{"compound": "Si(100)-(2×1), with one H on each dimer atom, then modified (added HCl: 2.5 per nm²)", "system": "recoil ejection of SiHCl from the surface, kick along the outward normal to the group SiHCl as a whole, which has 2 Si-Si bonds to the surface and whose Si lies 3.12 Å below the highest atom, 1.18 nm² cell at 0 K, one trajectory after a recoil of 7.115 eV", "method": "r²SCAN molecular dynamics", "surface-normal KE of SiHCl at 12.81 fs [eV]": 6.06, "surface-normal KE of SiHCl at 25.02 fs [eV]": 4.41, "surface-normal KE of SiHCl at 40.3 fs [eV]": 2.63, "surface-normal KE of SiHCl at 60.1 fs [eV]": 1.15, "surface-normal KE of SiHCl at 97.5 fs [eV]": 0.40, "surface-normal KE of SiHCl at 143.7 fs [eV]": 0.38}